Simulation summary

## an N dangling bond (backed by three Ga) near the interface of Si3N4 on the polar faces of GaN, 0.8 Å into the GaN from interface 2, the N face, (000-1), of GaN against Si3N4, total charge 0, reaction: N-H + H′2 → N-H′ + HH′
HISS results
remark: one path at one site in one model; an end point may not be fully relaxed; the path dips below its start; not checked against measurements
initial-state energy relative to the isolated neutral passivated site and gas-phase H2: 0.34 eV

## O₂Si≡Si• centre near the SiO2/Si(110) interface, 1.4 Å into the amorphous SiO2 from interface 1, total charge 0, reaction: Si-H + H′2 → Si-H′ + HH′
HSE06 results
remark: one path at one site in one model; this method missed its lab check
initial-state energy relative to the isolated neutral passivated site and gas-phase H2: 0.52 eV
relative energy of the transition structure (zero: neutral passivated defect alone + gaseous H2): 2.51 eV
E_final − [E(isolated neutral passivated site) + E(H2, gas)]: 0.09 eV

## dangling bond on an O atom bonded to three Hf, near the interface between amorphous HfO2 and 1L MoS2, 1.8 Å into the amorphous HfO2 from interface 1, total charge 0, reaction: O-H + H′2 → O-H′ + HH′
r2SCAN+rVV10 results
remark: one path at one site in one model; not checked against measurements
initial-state energy relative to the isolated neutral passivated site and gas-phase H2: 0.17 eV
relative energy of the transition structure (zero: neutral passivated defect alone + gaseous H2): 1.10 eV
E_final − [E(isolated neutral passivated site) + E(H2, gas)]: 0.24 eV

## dangling bond on a silicon atom with two nitrogen and one oxygen nearest neighbors, in the vicinity of the Si2N2O/Si(001) interface, 3.5 Å into the amorphous Si2N2O from interface 1, total charge 0, reaction: Si-H + H′2 → Si-H′ + HH′
RPBE results
remark: one path at one site in one model; not checked against measurements
initial-state energy relative to the isolated neutral passivated site and gas-phase H2: 1.17 eV
relative energy of the transition structure (zero: neutral passivated defect alone + gaseous H2): 3.05 eV
E_final − [E(isolated neutral passivated site) + E(H2, gas)]: 0.54 eV